crystal & system & method & remark & Ead (negative values indicate attraction to the surface) [eV] \\
\hline
HF/a-SiO2 (dried surface, strained exposed Si, 1.4 free OH nm⁻²) & undissociated, 0.69 molecules/nm² & HSE06-D3//r2SCAN+rVV10 & the same calculation in r2SCAN+rVV10 missed its lab check; one small patch, and a learned potential made the glass; the surface is metastable, as it has a lower form & -0.67 \\